DFT results

At the PET-OMat-S (machine-learned potential) level, tetragonal VCu [P4/mmm] shows an elastic tensor component C44 of 99.00 GPa, a Poisson's ratio (Hill) of 0.371, a longitudinal sound velocity v_l (polycrystalline) of 5.405 km s⁻¹, a polycrystalline transverse sound velocity of 2.449 km s⁻¹ and a θ_D from elastic constants of 353.1 K.
According to RS-DDH, monoclinic C10H8P3O6V [C2] has a calculated E_g of 1.43 eV.
At the HSE06@PBE level, cubic K2SnF6 [Fm-3m] (lattice fixed to that of Tl2SnF6) shows a calculated smallest valence-to-conduction band gap at the same k-point of 7.828 eV.
According to r2SCAN meta-GGA, orthorhombic Ba2IrCuAl4 [Amm2] has a cell length a of 7.300 Å, a lattice parameter b of 4.234 Å, a length of lattice vector c of 12.35 Å, a density of 5.554 g/cc, an average nearest-neighbor distance of 2.704 Å and a min. Ir–1NN distance of 2.533 Å.